{"formula": "diamond cubic Si", "sg": "Fd-3m", "case": "Ge on Si's site next to interstitial N, charge 0, Cs symmetry", "xc": "DFT-r2SCAN", "remark": "further local modes may be missing", "average N–Si bond length (3 bonds of the defect N, 64-site supercell, single k-point) [angstrom]": 1.751, "net μ_spin [μB]": 1}